{"compound": "silicon dangling bond back-bonded to three N atoms with an F atom added, near the interface of Si₃N₄ on the polar faces of Al₀.₂₅Ga₀.₇₅N", "system": "interface 2 between Al₀.₂₅Ga₀.₇₅N (N face, (0001̄)) and amorphous Si₃N₄, 1.0 Å into the Si₃N₄", "method": "DFT-r2SCAN", "remark": "one site in one model; the site was built around H, so may be tight; a lower structure may be missing; not checked against measurements", "F binding energy (positive if bound) relative to interstitial F 4.7 Å into amorphous Si₃N₄, Fermi level at mid-gap of Al₀.₂₅Ga₀.₇₅N [eV]": 2.41, "F binding energy (positive if bound) relative to interstitial F 4.7 Å into amorphous Si₃N₄, Fermi level at the CBM of Al₀.₂₅Ga₀.₇₅N [eV]": 2.05}